Computed values

crystal  symmetry  case  functional  remark  energy relative to the Cm ordering with 54% unlike pairs [meV atom⁻¹]
GaN₄Sc₂Y  P1  Cm order with 46% unlike pairs  r2SCAN  -  21.04
ordered Zn₀.₄Cd₀.₂Hg₀.₄Se₀.₄Te₀.₆  P1  P1 order with 59% unlike pairs  PBEsol+D3  doubtful: it includes the strain energy of another functional's geometry  -0.414